First-principles data

formula; symmetry; theory; result
3R-Ta2CS2; -; hybrid DFT (HSE06); calculated band gap with spin-orbit coupling 0.00 eV
La5Si2As; I4/mcm; DFT (r2SCAN); "resistivity times mean free path along worst axis 39.2 ×10⁻¹⁶ Ω m²; spin polarisation of current 27 %"
Mn3Cr2Ge3O12 garnet; -; r2SCAN+U; calculated least direct gap 2.45 eV
Bi2TeO6; Cmce; DFT (r2SCAN); "electron density of states mass 0.49 m_e; effective density of conduction states at 300 K 8.7e+18 per cm³; distance to the next conduction band 1.57 eV; hole mass 2.8 m_e; hole density of states mass 6.9 m_e; effective density of valence states at 300 K 4.6e+20 per cm³"
PbCrF5; C2/c; r2SCAN+U; "field gradient Vzz (Pb) -11.7 ×10²¹ V/m²; field gradient's asymmetry (Pb) 0.87; field gradient Vzz (Cr) -5.24 ×10²¹ V/m²; field gradient's asymmetry (Cr) 0.86; quadrupole coupling size (Cr) 19.0 MHz; highest NQR line (Cr) 10.6 MHz"
ordered SrIn1.5Al0.5; P3m1; DFT (r2SCAN); "shear modulus 33.4 GPa; Young's modulus 78.7 GPa; Poisson ratio 0.18; density 5.28 g/cm³; hydrostatic bulk modulus 39.9 GPa; universal anisotropy index 0.38"
CsMo3I3Cl4; P-31c; r2SCAN+U+rVV10; "electrons per atom (filled shells, Cl 3p) 5.2; band centre from the valence band top (filled shells, Cl 3p) -4.45 eV"
Ti6ZnAl2; C2/m; DFT (r2SCAN); elastic constant (C46) 17.7 GPa
K3PaGe2Te6; C2/m; r2SCAN+rVV10; "band centre from the valence band top (filled shells, Ge 4s) -6.53 eV; electrons per atom (filled shells, Ge 4p) 2.0; electrons per atom (filled shells, Te 5s) 1.7; band centre from the valence band top (filled shells, Te 5s) -10.27 eV; electrons per atom (filled shells, Te 5p) 4.5; band centre from the valence band top (filled shells, Te 5p) -1.67 eV"
Sc4GeC2Bi; P-6m2; DFT (r2SCAN); volume 17.7 Å³/atom
Nb5Si; Cmmm; DFT (r2SCAN); "width of hyperbolic range 0.00 eV; mean interband ε2 from 800 to 2500 nm 62"
BaCr5S8; C2/m; DFT (r2SCAN); largest spin moment within a sphere 2.90 μB
NiAsP; Pmn21; DFT (r2SCAN); "interband ε2 (0.5 eV) 14; interband ε2 (0.75 eV) 12; interband ε2 (1 eV) 13; interband ε2 (1.25 eV) 23; interband ε2 (1.5 eV) 24; interband ε2 (2 eV) 31"
RhSCl; P3m1; hybrid DFT (HSE06); "calculated least direct gap 2.71 eV; calculated band gap with spin-orbit coupling 2.29 eV; calculated least direct gap with spin-orbit coupling 2.55 eV"
Ce2Pd2Cd; P4/mbm; DFT (r2SCAN); "mean Bader charge (Ce) 1.41 e; mean Bader charge (Pd) -1.18 e; mean Bader charge (Cd) -0.47 e"
Sc2HfSi2; P4/mbm; DFT (r2SCAN); "mean Bader charge (Sc) 1.46 e; mean Bader charge (Hf) 0.65 e; mean Bader charge (Si) -1.79 e"
Sc2Mn2Ge2C; C2/m; DFT (r2SCAN); volume 15.3 Å³/atom
La4IrZn; F-43m; DFT (r2SCAN); electrons outside the atoms per formula unit 0.04
Tl3Al13S21; Cm; hybrid DFT (HSE06); "calculated least direct gap 4.11 eV; calculated band gap with spin-orbit coupling 3.86 eV; calculated least direct gap with spin-orbit coupling 3.88 eV"
Na3DyBi2Se6; C2/m; r2SCAN+rVV10; energy of formation -1.24 eV/atom
ScNiPtIn; F-43m; DFT (r2SCAN); mean interband ε2 from 800 to 2500 nm 37
Ti12RhGa3; P4/mmm; DFT (r2SCAN); "states at the Fermi level per eV per atom of its element (Ti 3d) 1.05; states at the Fermi level per eV per atom of its element (Rh 4d) 0.48; states at the Fermi level per eV per atom of its element (Ga 4s) 0.008; states at the Fermi level per eV per atom of its element (Ga 4p) 0.11"
Sr2CdUO6; P2_1/c; DFT (r2SCAN); "energy above hull 2 meV/atom; cohesive energy 5.69 eV/atom; density 6.88 g/cm³; formation energy with spin-orbit coupling -2.996 eV/atom"
Sr8PtIn2; C2/m; DFT (r2SCAN); net moment 0.05 μB/atom
Sr2MnPaS6; P21/c; DFT (r2SCAN); energy of formation -1.83 eV/atom
Hf2ZrP2; P4/mbm; DFT (r2SCAN); volume 17.4 Å³/atom
ZrRu3Al2; P4/mmm; DFT (r2SCAN); mean interband ε2 from 800 to 2500 nm 15
VO2F; P1; DFT (r2SCAN); "electron mass (at 26° from [110]) 5.3 m_e; electron mass (at 22° from [011]) 12 m_e"
VNi15Sn4; P4/mmm; DFT (r2SCAN); "interband ε2 (3 eV) 11; interband ε2 (5 eV) 7.4"
Ca3La2Rh2; C2/m; DFT (r2SCAN); "absorption of a small sphere in water (400 to 700 nm) 22 μm²/μm³; absorption of a small sphere in water (700 to 1350 nm) 6.8 μm²/μm³"
Eu2VMoO6; P-1; r2SCAN+U; energy of formation -2.84 eV/atom
La3CuAg2; Cmmm; DFT (r2SCAN); "unscreened plasma energy of free electrons 4.36 eV; least unscreened plasma energy over polarisations 4.04 eV; lowest plasmon 10.89 eV; plasmonic quality −ε1/ε2 at 633 nm 0.29; sunlight absorbed by an opaque piece 40 %; daylight through a 10 nm film 32 %"